[r²SCAN] Hf5ZnSn3 in P63/mcm, No. 193: number of electrons in occupied 5p states per Sn atom = 3.0, Sn 5p-band center vs. E_F (occupied states) = -2.95 eV
[r²SCAN] MgIr8 in I4/mmm: number of electrons in occupied 5d states per Ir atom = 7.9, Ir 5d-band center vs. E_F (occupied states) = -3.76 eV